* AlGaPSb in R3m, no. 160: PET-MAD-S 1.6+D3(BJ) (machine-learned potential) elastic constant C44 31.67 GPa
* LaSbTe in P4/nmm, no. 129, neutral point defect V_La, simulation box of 24 atoms: r²SCAN+D3(BJ) (remark: doubtful) density of states within about 0.4 eV of the Fermi level 0.476 states/eV per atom
* SnP in P-3m1, no. 164: BLYP calculated band gap 0.00 eV
* Ni2GeSi(110) in Pmm2, no. 25, 9.1 Å thick layer: PW91 (remark: doubtful: it includes the strain energy of another functional's geometry) surface energy 0.71 J/m²
* SnSi7 in Fmm2, no. 42: GGA-PBE calculated band gap 0.48 eV
* zinc-blende SiGe(110), 3.9 Å thick hydrogen-passivated film: DFT-LDA ionization energy 4.87 eV
* RbCuTe in P4/nmm, (100) surface, 11.8 Å film: GGA-PBE calculated band gap 0.57 eV
* C49 TiSi2 in Cmcm, no. 63, point defect Ga_Si (8-fold site), biaxial ε∥ = +1.5% on (010), 12.5% Ga: GGA-PBE lattice constant a 3.600 Å, lattice constant b 13.53 Å, lattice constant c 3.632 Å, mean distance from the doped site to its 8 nearest neighbours 2.648 Å, change in volume per atom 0.759 %
* Ga5P4As in Cm, no. 8: GGA-PBEsol shortest distance between two atoms 2.352 Å
* SnGeSSe in Pm, sheet, 2 layers: rVV10 (remark: doubtful) electron effective mass 0.52 electron masses
* V2ZrH4 in I41/a, no. 88: r2SCAN meta-GGA (remark: doubtful: it includes the strain energy of another functional's geometry) formation energy -0.37 eV per atom
* TiTaSi4 in Pmma: PET-OMat-S (machine-learned potential) volume 14.7 Å³ per atom
* Ni(001), 3.5 Å thick layer: GGA-PBE density of states within about 0.2 eV of the Fermi level 1.725 states/eV per atom, spin polarisation near the Fermi level -78.34 %, largest spin moment on one atom 0.774 μB
* HgZn5S4Se2 in Cm, no. 8: GGA-PBE electron effective mass 0.12 electron masses
* CdGa4As4Se in R3m, (11-20) surface, 4.1 Å film: MACE-MPA-0 (machine-learned potential) surface energy 0.43 J/m²
* ScBiAl2O6 in R3: GGA-PBEsol electron effective mass 0.59 electron masses
* Co2Ir(100) in Immm, no. 71, 3.9 Å thick layer: GGA-PBE (remark: doubtful) work function 4.55 eV
* TiIrSi2 in P21/m, (100) surface, 9.2 Å film: GGA-PBE density of states within about 0.2 eV of the Fermi level 0.659 states/eV per atom
* ReMo2TiS8 in Pmm2, no. 25, neutral point defect S_Mo (site 2 of 2), simulation box of 24 atoms: optB88-vdW density of states within about 0.4 eV of the Fermi level 0.392 states/eV per atom
* CdSeO3 in Pnma, N substituting for O (1-fold site), 8.33% N: r²SCAN+D3(BJ) net spin moment of the cell 1 μB, largest spin moment on one atom 0.527 μB
* SnZrPbBaO6 in Pmm2, no. 25: DFT-LDA calculated band gap 3.22 eV
* GaIn2N3 in P3m1, no. 156, point defect Sn_Ga (site 1 of 2), substituted fraction x = 1/6: GGA-PBEsol substitution energy 1.15 eV
* MoTiSi2 in Pmn21, no. 31: GGA-PBE lattice constant a 3.964 Å, lattice constant b 6.064 Å, lattice constant c 4.854 Å, density 5.693 g/cm³, mean distance to the nearest neighbour 2.520 Å, shortest distance between two atoms 2.507 Å
* L12 Fe3Al(111), 8.3 Å thick layer: GGA-PBEsol magnetic moment 1.64 μB per atom
* Zr3S2Se4 in R3, no. 146, point defect Sb_S (site 2 of 2), substituted fraction x = 1/8: PBE+D3(BJ) (remark: doubtful) substitution energy 2.86 eV
* Ag3Bi in Pm-3m, Cd substituting for Bi, 1 in 8: GGA-PBEsol (remark: doubtful) density of states within about 0.4 eV of the Fermi level 0.253 states/eV per atom
* demicheleite-(I) (BiSI), point defect Cl_S, substituted fraction x = 1/8: MACE-MPA-0 (machine-learned potential) (remark: doubtful: it includes the strain energy of another functional's geometry) substitution energy -0.60 eV
* Ga5Pd in I4/mcm, no. 140, neutral point defect N_i, 24-site supercell, μ_Pd at the Pd-rich limit: GGA-PBEsol formation energy 0.62 eV
* Co3Cu2 in Immm, (001) surface, 18.2 Å film: GGA-PBE calculated band gap 0.00 eV
* NbTiZrN3(010) in Imm2, no. 44, 6.6 Å thick layer: MACE-MPA-0 (machine-learned potential) surface energy 1.28 J/m²
* Ca2SbCl(11-20) in P3m1, no. 156, 4.6 Å thick layer: HSE06@PBE ionization energy 4.48 eV
* SrBaK5Sb3 in I-4m2, no. 119: GGA-PBEsol electron effective mass 0.16 electron masses